Calculated properties

crystal, system, functional, result
gaseous LaF2⁺, "singlet, cation of: lanthanum difluoride", ωB97X-D3(BJ), distance from the lanthanum centre to a ligand fluorine atom 2.060 angstrom; ∠F–La–F 111 °
gaseous LaF⁺, "doublet, cation of: lanthanum monofluoride", ωB97X-D3(BJ), La–F interatomic distance 2.055 angstrom